When a (11-20)-oriented surface of ordered In₀.₆Ga₀.₄P₀.₄Sb₀.₆ [R3m] (6.5 Å slab) is calculated with DFT (PBEsol), the E_surf is 0.48 J/m2. When a (10-10)-oriented surface of SrCa₂Te₃ [P-3m1] (11.8 Å slab) is calculated with HSE06 hybrid DFT, the calculated band-gap energy is 1.26 eV. We ran r²SCAN+SOC on SrCuBiSe₃ [P2₁/m] (remark: doubtful) and found that its mh* (harmonic average over directions) is 1.272 m₀. We ran r²SCAN+D3(BJ) on the (10-10) surface of Mo2Zn [P-3m1] (19.1 Å film) and found that its density of states within about 0.2 eV of the Fermi energy is 0.581 states/eV per atom. When a (11-20)-oriented surface of SrCa₂Zn₂Si₂ [R-3m] (10.4 Å slab) is calculated with HSE06 hybrid DFT (remark: doubtful: it includes the strain energy of another functional's geometry), the E_surf is 0.94 J/m2. When In₈N₃P₂As₃ [Pm] is calculated with PBEsol+D3, the calculated energy separation between the highest filled and lowest empty states is 0.000 eV. We ran r2SCAN meta-GGA on a (100)-oriented surface of MgCu₂SiSe₄ [I-42m] (5.7 Å slab) (remark: doubtful: the cells may differ in a second way, such as a distortion that only some of them made, so their differences needn't come from the stated change) and found that its ionization energy is 5.55 eV. When a (100)-oriented surface of Ag₂In₃ [C2/m] (4.5 Å slab) is calculated with HSE06 hybrid DFT (remark: doubtful), the density of states within about 0.2 eV of the Fermi energy is 0.353 states/eV per atom.